Calculated properties

Q: What does r²SCAN give for a Zn atom (bonded to 4 O; 3.77 Å from the defect) at interstitial H (charge -1; as H on metal; nearest metals Ga at 1.7 Å, Zn at 1.9 Å, Ga at 2.4 Å, Ga at 2.6 Å and Ga at 3.2 Å) in amorphous InGaZnO4 generated with a cooling rate of 3 K/ps (remark: not checked against measurements; a learned potential made the glass; usually not the lowest form at this charge; without the cell's charged background, about 0.2 eV higher per unit of positive charge; with the core hole its sign may differ)?
A: The initial-state Zn 1s binding-energy shift (relative to its element's mean in the defect-free film) is -0.07 eV and the initial-state Zn 1s binding-energy shift (relative to the same atom without the defect) is -0.32 eV.